Task: estimate the an independent-particle absorption spectrum (r²SCAN, shifted to HSE06's gap) result for tetragonal Li2CuTaS4 (space group #111).
Answer: double refraction for 589 nm light 0.201, RI at 589 nm 2.14 and computed absorption onset relative to the band gap 0.33 eV

Task: estimate the an independent-particle absorption spectrum (r²SCAN+rVV10, shifted to HSE06's gap) result for cubic ThTiBr8 (space group #215).
Answer: double refraction for 589 nm light 0.000, RI at 589 nm 1.86 and computed absorption onset relative to the band gap 0.02 eV